Crystal & Space group & Case & Theory & Remark & Result \\
\hline
tetragonal lead zirconium titanium oxide (Pb$_2$ZrTiO$_6$) & P4/mmm, tetragonal & - & GGA-PBE & doubtful & CBM effective mass 0.27 m_0 \\
InAlSeTe$_2$ & - & freestanding sheet & HSE & doubtful: this k-mesh is coarse for a metal & work function Φ 5.62 eV \\
orthorhombic GaInSTe & Fmmm, orthorhombic & 1 GPa & DFT-LDA & doubtful: the k-mesh, or the interpolation on it, may be too coarse & average volume per atom 24.1 Å^3/atom \\
rhombohedral titanium iron oxide (TiFe$_3$O$_6$) & R3, rhombohedral & - & GGA-PBE & - & magnetization M 0.40 Bohr magnetons per atom \\
orthorhombic TaSbO$_5$ & Cmmm, orthorhombic & 20 GPa & SCAN & - & calculated band gap E$_g$ 1.37 eV \\
rutile GeO$_2$ & P4$_2$/mnm, tetragonal & +1.5% (001) biaxial strain, out-of-plane dimension fixed & PET-OMat-S (machine-learned potential) & - & strain energy 4.927 meV atom⁻¹; direction-averaged in-plane stress σ$_{ip}$ (positive for tension) 5.080 GPa \\
SnReS4 & P-6m2 & - & rev-vdW-DF2 & - & calculated band gap E$_g$ 0.00 eV \\
tetragonal TiHfGe$_2$O$_8$ & I$\bar{4}$, tetragonal & - & GGA-PBEsol & - & ρ 7.052 g/cm3; mean distance to the closest neighbouring atom 1.828 angstrom; cell parameter a 4.773 angstrom; unit cell dimension c 10.33 angstrom; Ti-site bond length averaged over the 8 nearest neighbours 2.109 angstrom \\